Calculated properties

crystal, space group, method, longitudinal speed of sound in a polycrystal [km/s], transverse speed of sound in a polycrystal [km/s], elastic Debye temperature [K]
TiZn₆Rh, No. 225, GGA-PBEsol, 4.916, 2.530, 351.5
MgFePt₂, No. 123, rVV10, 4.393, 2.371, 317.8